TaWSe4, 2D sheet, isotropic in-plane strain of +2.25%
functional: PET-OMAD-S (machine-learned potential)
total energy per atom referenced to zero strain: 12.35 meV per atom
mean normal membrane stress (tension positive): 2.634 N/m

Fe6CoPt (space group #123), +1% biaxial strain in (001), no Poisson relaxation
functional: EAM (force field)
total energy per atom referenced to zero strain: 3.225 meV per atom
half-trace of the in-plane stress tensor (compression negative): 4.386 GPa

Ge2Bi2Te5 (space group #8), +2% biaxial strain in (100), no Poisson relaxation
functional: PET-OMat-S (machine-learned potential)
total energy per atom referenced to zero strain: 6.162 meV per atom
half-trace of the in-plane stress tensor (compression negative): 1.352 GPa

NiCu5 (space group #12), biaxial ε_∥ = +1%, (001) plane
functional: PET-OMAD-S (machine-learned potential)
total energy per atom referenced to zero strain: 2.060 meV per atom
half-trace of the in-plane stress tensor (compression negative): 2.902 GPa

AgLiS (space group #63), biaxial ε_∥ = -2%, (010) plane
functional: PBE+D3(BJ)
total energy per atom referenced to zero strain: 2.140 meV per atom
half-trace of the in-plane stress tensor (compression negative): -0.946 GPa

ordered Cd0.75Zn0.25S0.5Se0.5 (space group #160), biaxial ε_∥ = +3%, (11-20) plane
functional: GGA-PBEsol
total energy per atom referenced to zero strain: 12.18 meV per atom
half-trace of the in-plane stress tensor (compression negative): 2.731 GPa

Hf4AlN3 (space group #194), +1% biaxial strain in (0001), no Poisson relaxation
functional: PET-OMAD-S (machine-learned potential)
total energy per atom referenced to zero strain: 3.602 meV per atom
half-trace of the in-plane stress tensor (compression negative): 4.215 GPa

wurtzite GaSb (space group P63mc), -1.2% uniaxial strain along [11-20]
functional: r2SCAN meta-GGA
total energy per atom referenced to zero strain: 1.287 meV per atom
uniaxial stress (tension positive): -1.147 GPa

TiCoSi (space group #189), biaxial ε_∥ = -4.5%, (0001) plane
functional: PET-OMat-S (machine-learned potential)
total energy per atom referenced to zero strain: 48.50 meV per atom
half-trace of the in-plane stress tensor (compression negative): -14.39 GPa

ordered BaZr0.5Ti0.5O3 (space group #123), ε_[110] = +2.4%, uniaxial
functional: rigid-ion Morse (force field)
total energy per atom referenced to zero strain: 5.880 meV per atom
uniaxial stress (tension positive): 5.619 GPa

Fe3Co2Ni (space group #123), biaxial ε_∥ = +0.5%, (100) plane
functional: MACE-MPA-0 (machine-learned potential)
total energy per atom referenced to zero strain: 0.326 meV per atom
half-trace of the in-plane stress tensor (compression negative): 0.908 GPa

SbIn2Bi3 (space group #187), biaxial ε_∥ = -1.5%, (10-10) plane
functional: CHGNet 0.3.0 (machine-learned potential)
total energy per atom referenced to zero strain: -2.122 meV per atom
half-trace of the in-plane stress tensor (compression negative): 0.202 GPa